compound & symmetry & method & remark & longitudinal speed of sound in a polycrystal [km/s] & transverse speed of sound in a polycrystal [km/s] & elastic Debye temperature [K] & experiment \\
\hline
Hf$_4$CO$_3$ & Pm$\bar{3}$m & SevenNet-l3i5 (machine-learned potential) & - & 5.520 & 2.215 & 325.6 & - \\
AlNbO$_4$ & I4$_1$md & PBEsol & - & 8.629 & 4.730 & 722.0 & - \\
GaAlSb$_2$ & Pmm2 & PBEsol & - & 4.364 & 2.485 & 268.1 & - \\
half-Heusler ZrPdGe & - & PET-OMAD-S (machine-learned potential) & - & 4.875 & 2.378 & 298.9 & - \\
Ta$_8$ZrNb$_3$ & C2/m & PBEsol & - & 4.262 & 1.920 & 246.2 & - \\
CrW3Cu4Al4 & I4mm & PBEsol & - & 5.354 & 2.831 & 394.8 & - \\
Sm$_3$CoSn & Pm$\bar{3}$m & PET-OMat-S (machine-learned potential) & - & 3.207 & 1.676 & 183.5 & - \\
Ti$_4$PdPt$_3$Ge$_4$ & P$\bar{4}$3m & BEEF-vdW & - & 4.764 & 2.372 & 302.2 & - \\
CuPSe & Pmn2$_1$ & PBEsol & - & 4.650 & 2.051 & 268.1 & - \\
LiYAuTl & F$\bar{4}$3m & PBEsol & - & 3.540 & 1.923 & 236.4 & - \\
Ta$_3$Nb$_3$Mo$_2$WMn$_3$ & Imm2 & PBEsol & - & 5.512 & 2.859 & 384.7 & - \\
KRb2Cu3AsP & R3m & HISS & - & 2.944 & 1.387 & 155.8 & - \\
Sc$_2$Zr$_2$O$_7$ & Fd$\bar{3}$m & MACE-MPA-0 (machine-learned potential) & - & 7.411 & 3.931 & 563.9 & - \\
LiZrIrSi & F-43m & PET-OMat-S (machine-learned potential) & - & 5.404 & 2.904 & 392.0 & - \\
Sr2Se5S & P1 & PBEsol & - & 3.282 & 1.657 & 184.4 & - \\
Co$_7$Au & Fm$\bar{3}$m & EAM (force field) & - & 4.801 & 2.255 & 330.7 & - \\
Cs2SICl3Br2 & Fmm2 & PBEsol & - & 2.249 & 1.278 & 132.5 & - \\
ZnRh$_2$ & Fd$\bar{3}$m & PET-OMat-S (machine-learned potential) & - & 4.818 & 2.109 & 284.2 & - \\
LiHfPdIn & F$\bar{4}$3m & SevenNet-l3i5 (machine-learned potential) & - & 3.769 & 1.704 & 221.1 & - \\
Al$_3$CuNi$_2$ & Imma & HSE06 & - & 6.495 & 3.572 & 490.0 & - \\
Ca$_6$GeO$_8$ & Fm$\bar{3}$m & rigid-ion Morse (force field) & - & 7.601 & 4.368 & 600.4 & - \\
rock-salt KCl & - & PET-OMAD-S (machine-learned potential) & - & 3.899 & 2.194 & 232.9 & longitudinal speed of sound = 3.88 km/s (sylvite, isotropic polycrystal average), transverse speed of sound = 2.18 km/s (sylvite, isotropic polycrystal average), Debye temperature = 230 K (low-temperature value) \\
Mn$_5$Ga & Cmmm & PBEsol & - & 6.470 & 3.430 & 511.5 & - \\
CsK$_2$Ag$_3$C$_6$ & C2/m & PBEsol & doubtful: it relaxed to a cell whose proportions differ from the given one's by over 8% & 3.831 & 2.062 & 232.1 & - \\